First-principles data

Crystal, Space group, Case, Theory, Remark, Largest spin moment on one atom [μB]
lanthanum yttrium sulfide, No. 11, "As_S center (5-fold site), 1 out of 24", TASK, "doubtful: differences from other cells or methods may come from unequal k-meshes, smearings or other settings", 0.351
CdFeGe2O6, No. 15, -, HSE06, -, 3.692
Li2VF6, P42/mnm, -, PBEsol, -, 0.811
Ti-V-Rh-Ga compound TiVRhGa, No. 216, -, HISS, -, 2.606